DFT results

crystal & system & method & remark & result \\
\hline
wet-etch step in which H2SO4 in water breaks the In-O bond of the In2O3 cluster model In(OH)2(H2O)-OIn(OH)2(H2O) & reactants plus 3 explicit H2O, preformed etchant complex conc. 1 M, incoming group attaches to the metal first & PBE0-D3(BJ)/SMD//B3LYP-D4 & this method missed its lab check; includes the metal's uptake of water; the metal may hold too few waters; forms with a further bridge, which can be much lower, were left out & Gibbs free energy change from the separated reactants to the bond-intact intermediate bearing a new non-water ligand on the metal center at 25 °C -140.6 kJ mol⁻¹; free energy of the second transition state (In–O bond breaking) relative to the isolated reactants at 25 °C -83.1 kJ mol⁻¹ \\
strained SiO2 cluster model Si(OH)2O(SiH2O) (ring), Si-O bond of Si(OH)2-O, aqueous cleavage by HF with HCl & explicit solvation by 3 extra waters, 1 molar etchant in preassociated form, associative channel & PBE0-D3(BJ)/SMD//B3LYP-D4 & this method missed its lab check; a structure keeps a stray imaginary mode & Gibbs energy of the addition intermediate at 25 °C measured from the isolated reactants -19.2 kJ mol⁻¹ \\
splitting of the Hf–N bond of Hf(OH)3-NHHf(OH)3 (a molecular model of the oxidised surface of hafnium nitride) on reaction with HF in water & explicit solvation by 3 further H2O, 1 mol dm⁻³ etchant, mechanism in which the metal first coordinates the new ligand & LC-ωPBE-D3(BJ)/SMD//B3LYP-D4 & this method missed its lab check; includes the metal's uptake of water; the metal may hold too few waters; forms with a further bridge, which can be much lower, were left out & Gibbs free energy change from the separated reactants to the bond-intact intermediate bearing a new non-water ligand on the metal center at 25 °C -221.7 kJ mol⁻¹ \\
F⁻-induced Ge–O bond scission of Ge(OH)3-OH in water & 3 additional explicit water molecules, 1 M etchant, associative mechanism & PBE0-D3(BJ)/SMD//B3LYP-D4 & this method missed its lab check & Gibbs energy of the addition intermediate at 25 °C measured from the isolated reactants 14.2 kJ mol⁻¹; Gibbs free energy of TS2 (Ge–O bond cleavage with 2 H transfers) relative to the separated reactants at 25 °C 65.2 kJ mol⁻¹; product-complex free energy at 25 °C, referenced to the free reactants 38.1 kJ mol⁻¹ \\
the aqueous cleavage of the Si-O bond of Si(OSiH3)2(CH3)-OSiH3 (a cluster model of a low-k organosilicate) by H2F3⁻ & 3 further explicit waters, etchant at 1 mol/L, associative path & r²SCAN-D4/SMD//B3LYP-D4 & this method missed its lab check & Gibbs energy of the addition intermediate at 25 °C measured from the isolated reactants 46.9 kJ mol⁻¹ \\
wet-etch step in which F⁻(aq) cleaves the B-O bond of BF2-OSi(OH)3 (model cluster for borosilicate glass) & 3 additional explicit water molecules, 1 M etchant, associative mechanism & LC-ωPBE-D3(BJ)/SMD//B3LYP-D4 & this method missed its lab check & Gibbs energy of the addition intermediate at 25 °C measured from the isolated reactants -47.2 kJ mol⁻¹ \\